Computed values

DFT-PBEsol predicts that Au substituting for Pt (Au_Pt) in orthorhombic Cu₃La₂Pt (space group #69) (1 out of 6) has a density of states N(E) averaged over approximately EF ± 0.4 eV of 0.626 states/eV per atom.
DFT-HSE06 gives Ga substituting for Al in La6AlBi (space group P4/mmm) (1 in 4) a density of states N(E) averaged over approximately EF ± 0.4 eV of 1.008 states/eV per atom.
DFT-PBEsol gives neutral Ga on the Sc site (Ga_Sc) (next to 2 Ga, 1 Se and 3 Te) in monoclinic GaSc₄SeTe₂ (space group #10) (32-atom simulation cell, with respect to the elemental phases) a formation energy E_f of 2.2 eV.
HSEsol gives the (11-20) trigonal C₃CrMoW surface (space group #156) (7.1 Å slab) a computed E_gap of 0.0 eV.
DFT-HSE06 predicts that a neutral H interstitial in Ag2TeS (space group Cmc21) (32-atom cell) has a density of states N(E) averaged over approximately EF ± 0.4 eV of 0.145 states/eV per atom.
mBEEF predicts that Se substituting for P in Al4PAsSb2 (space group Amm2) (1 in 4) (remark: doubtful: it includes the strain energy of another functional's geometry) has an energy of substitution of 0.7 eV.
DFT-HSE06 gives Be substituting for Ge in beta-Ge3N4 (space group P63/m) (1 in 18) an energy of substitution of 2.1 eV.
PET-OMat-S (machine-learned potential) predicts that the (110) tetragonal Hf₃Pd₂Ru surface (space group #123) (6.8 Å slab) has a surface energy of 1.5 J/m2.
PBEsol+DMFT gives Cr substituting for vanadium (Cr_V) in B2 RuV (12.5% Cr doping) a largest persistent d-electron local moment in the paramagnet of 2.950 μ_B and a largest instantaneous d-shell magnetic moment of 3.343 μ_B.
DFT-r2SCAN gives La5PSb4 (space group I4/mmm) a density of states N(E) averaged over approximately EF ± 0.2 eV of 0.070 states/eV per atom.
DFT-HSE06 predicts that a sheet of Sn3S4Se2 has a computed largest gap near EF of 2.028 eV and a computed electronic gap between occupied and empty levels of 2.028 eV.
DFT-r2SCAN predicts that Rh substituting for Cu (Rh_Cu) in B2 CuPd (1 out of 16) has a lattice parameter along the a axis of 2.991 Å, a mean distance between the dopant and its 8 nearest neighbours of 2.628 Å and a ΔV/V (per-atom volumes) of 0.731 %.
r²SCAN+rVV10 predicts that Co substituting for Ge (Co_Ge) in thortveitite-type Ge₂O₇Sc₂ (1 out of 8) (remark: doubtful) has a computed largest gap near EF of 1.981 eV.
DFT-PBEsol gives Ca6Mg2N (space group Fm-3m) (remark: without LO-TO splitting) a highest optical phonon frequency at Γ of 320 cm^-1.
DFT-r2SCAN gives orthorhombic Al₃AsN₂ (space group #36) an electron band mass of 0.35 m₀.
HISS gives the (101) tetragonal SnZr₂ surface (space group #140) (6.6 Å slab) (remark: doubtful: it includes the strain energy of another functional's geometry) a surface energy of 1.7 J/m2.
DFT-r2SCAN predicts that Au substituting for Ni (Au_Ni) in cubic MgNi₄Ti (space group #216) (1 out of 16) has an energy of substitution of 0.4 eV.
DFT-r2SCAN predicts that the (100) surface of FrCuO (space group Cmcm) (15.2 Å film) has a computed lowest direct bandgap of 0.805 eV.
DFT-HSE06 gives the (11-20) hexagonal InNTi₂ surface (space group #194) (7.6 Å slab) (remark: doubtful: it includes the strain energy of another functional's geometry) a surface energy of 1.9 J/m2.
DFT-PBEsol gives tetragonal F₂RuY₂ (space group #139) a B0 of 119 GPa.
DFT-PBEsol predicts that the (10-10) surface of Sc6PtTe2 (space group P-62m) (20.1 Å film) has a vacuum work function of 3.4 eV.
PET-OMAD-S (machine-learned potential) gives the (11-20) hexagonal GeInN₂Ti₄ surface (space group #187) (4.5 Å slab) a surface energy of 2.0 J/m2.
DFT-PBEsol predicts that a neutral Hf vacancy (V_Hf) (3-fold site) in monoclinic GaHf₄N₂ (space group #11) (28-atom host supercell) (remark: doubtful: it relaxed to a cell whose proportions differ from the given one's by over 8%) has a density of states N(E) averaged over approximately EF ± 0.4 eV of 0.339 states/eV per atom.
DFT-r2SCAN predicts that the (110) cubic Br₃CsIn surface (space group #225) (8.0 Å slab) has a CBM depth below vacuum of 3.8 eV.